DFT results

Formula	Space group	Theory	Remark	Electron effective mass [mₑ]
monoclinic Na2SrI4	C2/m	r2SCAN	-	0.63
LiYPtSn	F-43m	rMS-RPBEl	-	1.08
monoclinic AlB3SbAs3	Pm	HSE06	doubtful	0.29
monoclinic ordered Mg0.25Zn0.75Se	Pm	PBEsol	-	0.11
tetragonal YLuNb2O8	I-4	r2SCAN	doubtful	2.34
monoclinic MgAg2GeSSe3	Cm	PBEsol	doubtful: the gap is so narrow that the bands may be inverted	0.06
monoclinic YTl2BiSe4	P2/m	PBEsol	doubtful: the gap is so narrow that the bands may be inverted	0.20
monoclinic Ga3Al2As4Sb	Cm	HSE06	-	0.08